At the ωB97M-V//ωB97X-D3(BJ) level, rearranged CHBrI₂⁺ → CHBrI + I⁺ (gas phase) (remark: not checked against measurements) shows a fragmentation energy at 0 K of 3.02 eV. According to ωB97M-V/SMD//B3LYP-D4, the aqueous cleavage of the Si-O bond of Si(C3H7)(OH)2-OSiH3 (a cluster model of a low-k film or a silane's monolayer) by HF (1 M etchant, 3 more waters treated explicitly, associative channel) (remark: this method missed its lab check) has a Gibbs free energy of association of the separated reactants into the reactant complex at 25 °C of 20.1 kJ mol⁻¹, a first transition-state free energy with respect to infinitely separated reactants (silicon–fluorine bond formation and hydrogen transfer, 25 °C) of 64.6 kJ mol⁻¹, a G(first intermediate, adduct) − G(separated reactants) at 25 °C of 58.7 kJ mol⁻¹, a relative free energy at 25 °C of the adduct formed as the second intermediate, with the sum of the isolated reactants set to zero of 45.3 kJ mol⁻¹ and a ΔGPC relative to isolated reactants (T = 25 °C) of 10.8 kJ mol⁻¹.